Calculated properties

When BeNaAgSiSe4 in I-4 is calculated with LDA (remark: doubtful: the cell and its end members may not have kept one structure), the energy of mixing from BeAg2SiSe4 and BeNa2SiSe4 in the I-4 structure is 28.29 meV/atom.